## polar Pca2₁ ZrO₂ containing La on 6.25% of cation sites together with compensating O-site vacancies on 1.56% of O sites, (111) thin film under +1% epitaxial strain, equal biaxial, one Zr₃₀La₂O₆₃ SQS supercell, single-domain, Cartesian 1 along the longest lattice vector of the polar cell, 3 along +P with fluorite as the zero of polarization
GGA-PBEsol results
remark: not checked against measurements
piezoelectric coefficient e33: -1.46 C m⁻²
piezoelectric coefficient e31: -1.86 C m⁻²
piezoelectric coefficient e32: -1.89 C m⁻²
piezoelectric coefficient e15: -0.32 C m⁻²
piezoelectric coefficient e24: 0.74 C m⁻²

## HCOOH(a) → HCO(a) + OH(a) on the copper (111) surface
harmonic transition-state theory on rev-vdW-DF2 results
remark: this method missed its lab check on barriers
base-10 logarithm of the forward reaction rate constant in s⁻¹ at 200 °C: -1.3
base-10 logarithm of the forward reaction rate constant in s⁻¹ at 300 °C: 1.0
base-10 logarithm of the forward reaction rate constant in s⁻¹ at 400 °C: 2.6
log10 kb (s⁻¹ per site, unit coverages) at 300 °C: 8.4
log10 γ at 300 °C, γ = reaction probability per gas-surface collision: -11.5